Calculated properties

At the rSCAN level, TaNbMo4 [P-3m1] shows a density of states N(E) averaged over approximately E_F ± 0.2 eV of 0.491 states/eV per atom. At the DFT (r2SCAN) level, YHf2Rh3 [#123] shows a density of states N(E) averaged over approximately E_F ± 0.2 eV of 0.737 states/eV per atom. At the WC level, TaW2B6 [R-3m] (-1% uniaxial strain along [11-20]) shows a density of states N(E) averaged over approximately E_F ± 0.2 eV of 0.304 states/eV per atom. At the LDA (VWN) level, WPtCd [P4/nmm] shows a density of states N(E) averaged over approximately E_F ± 0.2 eV of 0.445 states/eV per atom. At the DFT (r2SCAN) level, NbCr2C2N [#38] (lattice fixed to that of NbW2C2N) shows a density of states N(E) averaged over approximately E_F ± 0.2 eV of 0.303 states/eV per atom. According to DFT-PBEsol, Au2Ge2BiSb [#6] (uniaxial [001] strain of -1%) has a density of states N(E) averaged over approximately E_F ± 0.2 eV of 0.434 states/eV per atom. At the hybrid DFT (HSE06) level, TaV3CN [#44] shows a density of states N(E) averaged over approximately E_F ± 0.2 eV of 0.511 states/eV per atom. According to WC, Ta4MoW5 [P4/mmm] has a density of states N(E) averaged over approximately E_F ± 0.2 eV of 0.514 states/eV per atom. According to DFT (LDA), PtBiTe [#31] (+2.4% strain along the [001] axis, no transverse cell relaxation) has a density of states N(E) averaged over approximately E_F ± 0.2 eV of 0.542 states/eV per atom. At the GFN1-xTB (tight binding) level, Si7C [#38] (-3% equibiaxial strain in (010), other strain components zero) shows a density of states N(E) averaged over approximately E_F ± 0.2 eV of 0.179 states/eV per atom, a ΔE vs. the undeformed cell of 23.41 meV atom⁻¹ and a ⟨σ_∥⟩ (tension positive) of -6.955 GPa. At the vdW-DF2 level, ZrRuCoAl [#216] shows a density of states N(E) averaged over approximately E_F ± 0.2 eV of 0.167 states/eV per atom and a ⟨v_F⟩ of 3.206 10⁵ m/s. At the HISS level, Fe2Co [#139] (pressure: 16 GPa) shows a density of states N(E) averaged over approximately E_F ± 0.2 eV of 0.238 states/eV per atom, a spin polarization near E_F of -13.25 % and a highest spin magnetic moment among all atomic sites of 3.179 Bohr magnetons. According to DFT (LDA), Zr3S5Te [#156] (pressure: 6 GPa) has a density of states N(E) averaged over approximately E_F ± 0.2 eV of 0.237 states/eV per atom. According to hybrid DFT (HSE06), Ti2GaGe3 [#38] (remark: doubtful: the k-mesh, or the interpolation on it, may be too coarse) has a density of states N(E) averaged over approximately E_F ± 0.2 eV of 0.252 states/eV per atom. At the hybrid DFT (HSE06) level, Ti3Ru [#63] shows a density of states N(E) averaged over approximately E_F ± 0.2 eV of 0.558 states/eV per atom. According to DFT (r2SCAN), Ti2NbAu [#225] has a density of states N(E) averaged over approximately E_F ± 0.2 eV of 0.601 states/eV per atom, a ⟨v_F⟩ of 3.141 10⁵ m/s, a direction-averaged Drude plasma frequency of 3.103 eV and a product of resistivity and electron mean free path, averaged over directions of 19.29 10⁻¹⁶ Ω m².